Compound	Space group	Functional	Result
Y2Rh3CuSi4	P-4m2	r²SCAN	average Bader charge of Y 1.78 e; average Bader charge of Rh -1.55 e; average Bader charge of Cu -0.23 e; average Bader charge of Si 0.33 e
CoNi2Pd	R3m	r²SCAN	average volume per atom 11.9 Å3/atom
Nb4GaAlC2	P-6m2	r²SCAN	ΔHf -0.60 eV/atom
Ta4CTe5	C2/m	r²SCAN	unscreened free-carrier plasma energy ħω_p 2.11 eV; lowest of the three principal unscreened plasma energies 1.60 eV; energy of the lowest plasmon mode 19.21 eV; solar absorptance αs (opaque) 56 %; T_lum (film thickness 10 nm) 34 %; width of the energy range where the principal components of Re ε differ in sign 0.00 eV
Sm(NH2SO3)3·2H2O	P-1	r2SCAN+rVV10	S 3p orbital occupancy per atom 1.3; band center ε_3p − E_VBM of occupied S states -6.28 eV; O 2p orbital occupancy per atom 4.9; band center ε_2p − E_VBM of occupied O states -2.79 eV
Ca5Rh2Ag	I4/mcm	r²SCAN	unscreened free-carrier plasma energy ħω_p 2.37 eV; energy of the lowest plasmon mode 9.37 eV; −ε1/ε2 at 633 nm 0.26; solar absorptance αs (opaque) 41 %; T_lum (film thickness 10 nm) 33 %; width of the energy range where the principal components of Re ε differ in sign 0.00 eV
CsAgBiCl6	C2	r2SCAN+rVV10	electron mass parallel to the b-axis 22 m₀; electron effective mass along a 27 m₀
Lu3Be2Si4	C2/m	r²SCAN	nearest-neighbour Be–Si distance 2.15 Å; nearest-neighbour Lu–Si distance 2.89 Å